Simulation summary

α-cristobalite SiO2(101) with 4.9 single silanols per nm², etch step (*NH)(*O)2SiF + HF(g) + H2O(g) → (*O)2SiF2···*NH2 + H2O(g) (HF adding across the Si-N back bond, with H2O as the proton's relay; NH in place of one of the site's O neighbours), 1.63 nm² cell by RPBE//r²SCAN+rVV10 (remark: r2SCAN+rVV10 missed its lab check on barriers) -> barrier height measured from the adsorbed state 1.22 eV, transition state energy with respect to the separated reactants 0.70 eV, barrier for the reverse step, starting from the adsorbed products 0.80 eV